First-principles data

Crystal	System	Theory	Remark	O K-edge absorption threshold (taken at a cross-section of 0.25 Mb) [eV]	E_centroid (O K-edge XAS, 528–548 eV) [eV]	O K-edge XANES peak energy (peak 1 of 2) [eV]	Energy of the 2nd of 2 maxima in the oxygen K-edge X-ray absorption spectrum [eV]
amorphous InGaZnO4 of low density (5.24 g/cm³)	O atom (neighbours Ga at 1.89 Å (which has 4 O), Ga at 1.94 Å (4 O), Zn at 2.03 Å (4 O), Zn at 2.10 Å (5 O)), defect-free, quenched sample 2, 1 eV broadening, energy scale calibrated to ZnO's measured peak	LAK with a full core hole on r²SCAN geometries	such values missed their lab check; a learned potential made the glass	533.19	538.65	535.8	545.2